WC predicts that TaFePt₂ in #139 (spins 120° spiral) has a DOS within ~0.4 eV of EF of 0.717 states/eV per atom, a largest atomic spin magnetic moment of 2.380 Bohr magnetons and a relative energy ΔE (FM start = 0) of 115.4 meV per Fe atom.
SCAN predicts that BaAu3Ge in I4mm has a DOS within ~0.2 eV of EF of 0.439 states/eV per atom.
r2SCAN+rVV10 predicts that SiSbTe₃ in #8 (Cm order with 33% unlike pairs) has a DOS within ~0.4 eV of EF of 0.399 states/eV per atom.
MACE-MPA-0 (machine-learned potential) predicts that LaW₂Si₂C in #123 has a frequency of the lowest Γ-point optical mode (negative values denote imaginary frequencies) of 94.37 cm⁻¹.
r2SCAN predicts that Pd₈Sn₃Pb in #6 (-2% uniaxial strain along [100]) has a DOS within ~0.4 eV of EF of 0.354 states/eV per atom.
PBEsol predicts that Sc3Mn2Ag in P4/mmm (remark: without LO-TO splitting) has a top zone-centre optical mode of 244 cm⁻¹.
SevenNet-l3i5 (machine-learned potential) predicts that Ag₃Cu₂NiSn₂ in #160 has an E_form of 0.03 eV per atom.
r2SCAN+D3(BJ) gives C6H2Br2N2O in P212121 (at 2 GPa) a frequency of the lowest Γ-point optical mode (negative values denote imaginary frequencies) of 22.23 cm⁻¹.
r2SCAN predicts that BaLaTe₂F in #129 has an atomic volume of 33.5 Å³/atom.
TPSSh predicts that Ni2In-type BaF₂ (at 8 GPa) has a calculated min. direct gap of 7.254 eV and a median optical excitation energy of 14.64 eV. As measured, BaF2 (fluorite, Fm-3m) at ambient pressure has a smallest direct gap of 11.0 eV (single crystal, Γ15-Γ1 interband transition, above exciton peak, reflection spectra).
r2SCAN gives Sn₂GeTe₃ in #71 an E_form of -0.16 eV per atom.
r2SCAN gives D019 Ti₃Sn (+1.5% uniaxial strain along [0001]) an average transverse strain of -0.339 %.